We ran r2SCAN ΔSCF on r2SCAN+rVV10 geometries on a surface Hf atom (bonded to 6 O, and to O of the adsorbate; 1.1 Å below the adsorbate-free surface's top heavy atom) beside intact adsorbed N2O on bare, unpassivated (001) surface of the monoclinic polymorph of HfO2 (surface coverage 0.95 nm⁻²) (remark: its lab check passed, but had no case like this; the surface is metastable, as it has a lower form; less sure for a transition metal in a compound) and found that its Hf 4f7/2 binding energy shift relative to the substrate peak is 0.18 eV, its Hf 4f7/2 core-level shift excluding final-state screening, relative to the same line of the substrate is 0.05 eV and its final-state component of the Hf 4f7/2 CLS (referenced to the substrate line) is 0.13 eV.